Formula  Space group  Case  Theory  Remark  Result
α-quartz SiO2  P3221  Sn on Si's site next to interstitial Li, charge 0, spin 1/2, about C1 symmetry, nucleus: O with 1 Si at 1.60 Å, 1 Li at 1.83 Å and 1 Sn at 2.11 Å, 2.11 Å from the atom with the most spin  PBEsol on HSE06 geometries  -  isotropic ¹⁷O hyperfine constant A_iso -119 MHz; anisotropic part b of the ¹⁷O hyperfine interaction (A∥ = a_iso + 2b) -25.5 MHz; local spin population from Voronoi analysis 0.167 electrons
HfO2  Pca21  W on Hf's site, charge -3, spin 1/2, about C1 symmetry, nucleus: Hf with 7 O at 2.04 to 2.51 Å, 2.94 Å from the atom with the most spin  HSE06  hardly checked against measurements for such a metal; the electron may be partly the host's own; the isotropic part lacks core polarization  smallest-magnitude principal value of the ¹⁷⁷Hf hyperfine tensor -11.3 MHz; ¹⁷⁷Hf HFC principal value A_ii (second largest in magnitude) -13.2 MHz; ¹⁷⁷Hf A-tensor eigenvalue of largest magnitude -13.9 MHz
TaCl5 adsorbed on bare Ti-terminated TiN(111)  -  coverage 1.08 per nm², reacted: split into TaCl3 (on Ti) and 2 × Cl (on Ti), 2 Ta-Cl bonds opened  r²SCAN+rVV10  this method missed its lab check; the slab's magnetism is unchecked; the slab's magnetism is probably much exaggerated; other products may be lower  ΔE_ads, reactive, from the gas phase (exothermic < 0) -7.75 eV
beta-gallium(III) oxide  -  point defect Sr_Ga, charge 0, spin 1/2, on the Ga site with 6 O at a mean 2.00 Å, about C1 symmetry, nucleus: O with 3 Ga at 1.86 to 2.05 Å, 2.38 Å from the atom with the most spin  r²SCAN on HSE06 geometries  a lower, rearranged state exists  ¹⁷O quadrupole coupling constant 2.93 MHz; local spin population from Voronoi analysis 0.320 electrons